trigonal Pb2Zr2C in P-3m1; r2SCAN+rVV10; width of the energy window where the principal components of Re ε differ in sign 0.00 eV; metric chroma (C*) 3; CIE L* 79; red–green coordinate a* -3; yellowness (b*) 1; minimum ħω_p over polarizations 2.15 eV
hexagonal In3Sr in P63/mmc; r²SCAN; width of the energy window where the principal components of Re ε differ in sign 0.00 eV; metric chroma (C*) 6; CIE L* 87; red–green coordinate a* 0.00; yellowness (b*) 6; minimum ħω_p over polarizations 4.59 eV
orthorhombic TlMg2 in Pnma; r²SCAN; width of the energy window where the principal components of Re ε differ in sign 0.00 eV; metric chroma (C*) 1; CIE L* 91; red–green coordinate a* 0.00; yellowness (b*) -1; minimum ħω_p over polarizations 6.12 eV
tetragonal BiGa2As in P-4m2; r2SCAN+rVV10; width of the energy window where the principal components of Re ε differ in sign 0.00 eV; metric chroma (C*) 0.00; CIE L* 69; red–green coordinate a* 0.00; yellowness (b*) 0.00; flat-surface solar absorptance 58 %